- tetragonal CMgTi2Zr (P4/mmm): r2SCAN magnetic moment per atom 0.0 μ_B/atom
- tetragonal HfPt4Sb4Ti2 (I-42m): r2SCAN + SOC valence-band Δ_SO 0.48 eV, spin splitting of the valence band 12 meV, valence-band spin-splitting coefficient α 0.22 eV Å, conduction-band spin splitting Δ_c 0.00 meV, linear spin-splitting coefficient of the conduction band 0.05 eV Å
- orthorhombic AlNiZr (Pnma): r2SCAN hyperbolic bandwidth 0.00 eV, avg. Im ε_inter for λ from 800 to 2500 nm 41
- trigonal Cl6LiRuTl2 (P-3m1): r2SCAN+rVV10 mean Bader basin volume V_Bader of Li 3.3 Å^3, mean Bader basin volume V_Bader of Tl 30.4 Å^3, mean Bader basin volume V_Bader of Ru 13.1 Å^3, mean Bader basin volume V_Bader of Cl 26.7 Å^3
- monoclinic potassium hydroxide (P2_1/c): r2SCAN stiffness coefficient c46 -1.8 GPa
- rhombohedral MoSTe (R3m): r2SCAN+rVV10 zz component of the S electric-field-gradient tensor in its principal axis system -4.76 ×10²¹ V/m², electric field gradient asymmetry η at the sulfur nucleus 0.00, abs(C_Q) for S 7.98 MHz, frequency of the uppermost S NQR line 3.99 MHz
- tetragonal La4P5Zr (I4): r2SCAN+rVV10 average Bader charge of La 1.65 e, average Bader charge of Zr 1.87 e, average Bader charge of P -1.70 e
- orthorhombic ordered Hf0.75Ti0.25In (Pmna): r2SCAN 5d-projected local density of states at the Fermi level per eV per hafnium atom 1.10, 3d-projected local density of states at the Fermi level per eV per titanium atom 0.87, 5s-projected local density of states at the Fermi level per eV per indium atom 0.044, 5p-projected local density of states at the Fermi level per eV per indium atom 0.23